RuPt2Zn in P4/mmm by PET-MAD-S 1.6 (machine-learned potential) => softest optical mode frequency at q = 0 (negative if unstable) 77.97 1/cm
CsScS2 in R-3m by RPA@r2SCAN => formation energy -2.06 eV atom⁻¹
HfTa2C3 in Immm by SevenNet-0 (machine-learned potential) => compression modulus 303 GPa
TiNbRu6 in P4/mmm by PET-OMAD-S (machine-learned potential) => Voigt–Reuss–Hill shear modulus 105.5 GPa, E_Hill 279.4 GPa, C11 356.7 GPa, C12 216.7 GPa, C13 220.6 GPa, C33 350.6 GPa
Cu2MnSiSe4 in I-42m by PET-OMat-S+D3(BJ) (machine-learned potential) => Voigt–Reuss–Hill shear modulus 24.75 GPa, E_Hill 66.62 GPa, C11 94.69 GPa, C12 68.12 GPa, C13 58.99 GPa, C33 89.61 GPa
CuSn in P2/m by HISS => density of electronic states g(E) within roughly 0.4 eV on either side of the Fermi level 0.296 states/eV per atom
CdZnS2 in Pmn21 by PBEsol => mean atomic volume 21.8 Å³ per atom
Y2SnSe in R-3m by LDA (VWN) => density of electronic states g(E) within roughly 0.2 eV on either side of the Fermi level 0.402 states/eV per atom, average electron speed at the Fermi level 4.107 10⁵ m/s